Cd4Mg2Se2S3Te (space group No. 8), under +1.8% shear between [100] and [010]; GW (G₀W₀@r2SCAN); calculated smallest valence-to-conduction band gap at the same k-point 2.205 eV
Ru3Mo2Co (space group No. 187), at the lattice parameters of WMo2Ru3; DFT (r2SCAN); DOS within ~0.2 eV of E_F 0.950 states/eV per atom; degree of spin polarisation around E_F -17.54 %; highest spin moment of any atom 2.017 μB
AlAuS2 (space group No. 122); DFT (PBEsol); CBM effective mass 0.14 m₀
Sc3As2Te (space group No. 164); PET-MAD-S 1.6 (machine-learned potential); ΔE_f -1.6 eV per atom
Li2BaSiO4 (barium lithium orthosilicate) (space group No. 121), biaxial ε_∥ = +2%, (100) plane; hybrid DFT (HSE06); strong-absorption edge at α = 10 × 10⁴ cm⁻¹ 7.513 eV; R at 589 nm 6.727 %; refractive index n (λ = 589 nm) 1.700; 589 nm extinction coefficient 0.000; refractive index n (λ = 193 nm) 1.955; 193 nm extinction coefficient 0.006
VHfTi2N4 (space group No. 160), biaxial ε_∥ = +3%, (0001) plane; DFT (r2SCAN); lattice constant a 3.137 Å; length of lattice vector c 28.80 Å; volumetric mass density 7.738 g cm⁻³; mean nearest-neighbor separation 2.160 Å; minimum distance from V to its nearest neighbors 2.128 Å; longest V bond length in the first coordination shell 2.168 Å
In2PbO4 (space group No. 227); HSEsol; calculated smallest valence-to-conduction band gap at the same k-point 3.215 eV
CdSn5O6, sheet, +1.6% biaxial strain in its plane; DFT (PBEsol) (remark: doubtful); valence band maximum below the vacuum level 4.9 eV
Cs2UO4 (caesium uranate) (space group No. 139), biaxial ε_∥ = +2.25%, (001) plane; hybrid DFT (HSE06); calculated smallest valence-to-conduction band gap at the same k-point 3.760 eV
PdCuCoY4 (space group No. 10); vdW-DF-cx; DOS within ~0.4 eV of E_F 0.822 states/eV per atom
Au3Ba2P3 (space group No. 71); MACE-MPA-0 (machine-learned potential); volume per atom 23 Å3/atom
Pb2SeTe, two-dimensional crystal; DFT-LDA (remark: doubtful); CBM effective mass 0.14 m₀
Mg2MnIBr5 (space group Cm), spins alternating (010) planes; r2SCAN+rVV10; highest spin moment of any atom 4.593 μB; ΔE vs. FM start 0.22 meV per Mn atom
Al8NiTa2Ti (space group No. 69), Fmmm-ordered, unlike-pair fraction 80%; PET-OMat-S (machine-learned potential); ΔE relative to the Pmm2 configuration 37.63 meV/atom
NbZrW2C4 (space group Imma), Imma order with 62% unlike pairs; SCAN+rVV10; DOS within ~0.4 eV of E_F 0.373 states/eV per atom
PtTi2SiGe (space group No. 65); DFT (r2SCAN); volumetric mass density 8.558 g cm⁻³; mean nearest-neighbor separation 2.482 Å